formula, symmetry, system, theory, remark, result
Zr2Ag, -, "(001) surface slab, thickness of about 12 Å, with substitution of the outermost Zr by Ti", PBEsol, -, vacuum work function 3.99 eV
Fe2CoNi, #123, -, PW91, -, DOS near EF (about ±0.2 eV) 1.179 states/eV per atom; mean carrier speed at the Fermi energy 2.412 10⁵ m/s; spin polarization ratio near the Fermi energy -76.21 %; largest single-site spin moment (m_max) 2.704 μ_B
VCo4Ni3Si4, Pm, "Al substituting for Ni (site 2 of 3), 1 in 6", PBE, doubtful: it includes the strain energy of another functional's geometry, substitution energy E_sub 0.47 eV
Mg2Ti3O8, #12, -, PBE+U, -, calculated Eg^dir 3.024 eV